DFT results

Compound  Symmetry  System  Theory  Remark  Result
Rh  Fm-3m, cubic  free-standing (110) nanofilm (thickness 2.29 nm), 17 atomic layers thick, [1-10] transport direction, T = 300 K  RPBE on rescaled r2SCAN geometries  not checked against measurements; functionals differ widely on its moments  ballistic conductance divided by width (G$_{b}$/W) 51.5 G₀/nm; ballistic conductance per unit area 1.72 ×10¹⁵ S/m²; per-area ballistic conductance ratio (G/A)/(G/A)_bulk 0.762; bulk-normalized conductivity (CRTA, same τ as bulk) 0.597
H$_{3}$PO$_{4}$-aided aqueous reaction of water with the SiO$_{2}$ model cluster Si(OH)$_{3}$-OSi(OH)$_{3}$ that breaks the Si–O bond  -  3 additional explicit water molecules, 1 M etchant, associative mechanism  r2SCAN-D4/SMD//B3LYP-D4  this method missed its lab check; a lower path may exist  Δ‡G at 25 °C (greatest increase from the reactants or any preceding local minimum) 90.3 kJ mol⁻¹; log10(k$_{Eyring}$/s⁻¹) per bond at 25 °C with 1 mol/L etchant -3.0